Computed values

r2SCAN meta-GGA predicts that A15 Cr₃Ge (absolute temperature 300 K) has a 50% thermal conductivity accumulation frequency of 136 cm⁻¹ and a 90% thermal conductivity accumulation frequency of 235 cm⁻¹. r2SCAN meta-GGA predicts that rhombohedral Y₂CS (R-3m) has a formation energy relative to the convex hull of 0.0 meV atom⁻¹, an energy of cohesion of 6.24 eV/atom and a mass density of 4.83 g/cm3. r2SCAN meta-GGA predicts that LaRh(BO3)2 (R-3) has a most intense Raman peak of 647 cm⁻¹, an integrated intensity of the strongest Raman line as a percentage of the total of 40, an absolute Raman scattering efficiency of the strongest line of 310 ×10⁻⁹ per cm per sr, a Raman efficiency summed over all modes of 760 ×10⁻⁹ per cm per sr and an average electronic permittivity εel of 4.35. r2SCAN+rVV10 predicts that orthorhombic barium aluminum sulfide (Cccm) (absolute temperature 300 K) has a median vg (heat carriers, highest-κ direction) of 2.9 km/s and a median τ of heat-carrying phonons along the κ_max direction of 5.1 ps. r2SCAN with spin–orbit coupling predicts that electrons in monoclinic CaBaSiS₄ (P2₁/m) has a S (900 K, doping 1e+18 cm⁻³) of -619 μV/K, a S (900 K, doping 1e+19 cm⁻³) of -422 μV/K, a S (900 K, doping 1e+20 cm⁻³) of -230 μV/K and a S (900 K, doping 1e+21 cm⁻³) of -79 μV/K. r2SCAN meta-GGA predicts that trigonal Mg₂CaAsP (P3m1) (absolute temperature 300 K) has an intragrain lattice thermal conductivity along a for a grain size of 100 nm of 4.7 W m-1 K-1, a phonon thermal conductivity in the b direction inside one 100 nm grain of 4.7 W m-1 K-1 and a c-axis lattice thermal conductivity of a single 100 nm grain of 3.1 W m-1 K-1. r2SCAN and r2SCAN+rVV10 gives monoclinic CaSr₂Ba₃Te₆ (C2/m) an optical dielectric constant of 5.51, an ionic permittivity of 5.55, a n of 2.35, a double refraction of 0.011, a normal-incidence reflectance below the band gap of 0.162 and an electronic polarisability of 67.3 Å³ per formula unit. r2SCAN+U predicts that Ni(VO)2(PO4)2·4H2O (I4/m) has a nickel phonon band centre of 211 cm⁻¹, a vanadium phonon band centre of 361 cm⁻¹, a hydrogen phonon band centre of 1710 cm⁻¹, a phosphorus phonon band centre of 637 cm⁻¹ and an oxygen phonon band centre of 482 cm⁻¹. r2SCAN meta-GGA gives FeCo3Al4 (P4/mmm) (remark: without LO-TO splitting) a highest-frequency Γ mode without LO–TO splitting of 403 cm⁻¹. r2SCAN with spin–orbit coupling predicts that electrons in monoclinic InSb₂Se (C2/m) (remark: The undoped crystal's own electrons and holes change the coefficient by 10 μV/K or more up to 10¹⁹ per cm³ at 300 K, up to 10²⁰ at 600 K and up to 10²⁰ at 900 K, and the second set's often at heavier doping and lower temperature too. Those values, of which some even have their sign reversed, hang on the overlap, and on giving electrons and holes the same relaxation time. r2SCAN can close a real gap. HSE06 gives these bands a gap of 0.17 eV) has a peak relaxation-time-normalized power factor at room temperature of 11 ×10¹⁰ W/(m K² s), a peak relaxation-time-normalized power factor at 600 K of 24 ×10¹⁰ W/(m K² s) and a peak relaxation-time-normalized power factor at 900 K of 34 ×10¹⁰ W/(m K² s). r2SCAN meta-GGA gives Hf2Ru3Sb2 (R3m) a vibrational free energy F_vib at T = 50 K of 30 meV atom⁻¹, a vibrational free energy F_vib at T = 100 K of 26 meV atom⁻¹, a vibrational free energy F_vib at T = 200 K of 8 meV atom⁻¹, a vibrational free energy F_vib at T = 298 K of -21 meV atom⁻¹, a vibrational free energy F_vib at T = 600 K of -154 meV atom⁻¹ and a vibrational free energy F_vib at T = 1000 K of -390 meV atom⁻¹. r2SCAN with spin–orbit coupling predicts that holes in Al₆Sr₄O₁₂Te sodalite (remark: The holes are so heavy that they may hop rather than move in bands, which the calculation assumes) has a S (600 K, doping 1e+18 cm⁻³) of 780 μV/K, a S (600 K, doping 1e+19 cm⁻³) of 581 μV/K, a S (600 K, doping 1e+20 cm⁻³) of 382 μV/K and a S (600 K, doping 1e+21 cm⁻³) of 176 μV/K.